Calculated properties

With PBE+D3, we obtain for AlGaO3 (R-3, rhombohedral) (remark: doubtful: it includes the strain energy of another functional's geometry) an excess enthalpy over a mechanical mixture of R-3 Al2O3 and R-3 Ga2O3 of -1.677 meV atom⁻¹.